polar Pca2₁ phase of Hf₀.₅Zr₀.₅O₂ with 6.25 cat.% Ti, (001) film, +2% epitaxial strain, one Hf₁₅Zr₁₅Ti₂O₆₄ SQS supercell
functional: r2SCAN+rVV10
Born effective charge Z* of Ti (average): 5.26 e
Born effective charge Z* of Hf (average): 5.28 e
Born effective charge Z* of Zr (average): 5.34 e
Born effective charge Z* of O (average): -2.65 e

Ti-doped monoclinic HfO₂ (P21/c) with 12.5% of cation sites substituted, Hf₂₈Ti₄O₆₄ SQS supercell, one configuration, matched to the polar phase's (111) plane at 0% biaxial strain, own lowest-energy orientation
functional: r2SCAN+rVV10
remark: the monoclinic phase is strongly distorted
Born effective charge Z* of Ti (average): 5.34 e
Born effective charge Z* of Hf (average): 5.26 e
Born effective charge Z* of O (average): -2.63 e

Ti-doped monoclinic HfO₂ (P21/c) with 6.25% of cation sites substituted, Hf₃₀Ti₂O₆₄ SQS supercell, one configuration, matched to the polar phase's (001) plane at -1% biaxial strain, own lowest-energy orientation
functional: r2SCAN+rVV10
Born effective charge Z* of Ti (average): 5.10 e
Born effective charge Z* of Hf (average): 5.17 e
Born effective charge Z* of O (average): -2.58 e

polar Pca2₁ phase of ZrO₂ with 6.25 cat.% Ti, (001) film, +1% epitaxial strain, one Zr₃₀Ti₂O₆₄ SQS supercell
functional: r2SCAN+rVV10
Born effective charge Z* of Ti (average): 5.33 e
Born effective charge Z* of Zr (average): 5.39 e
Born effective charge Z* of O (average): -2.69 e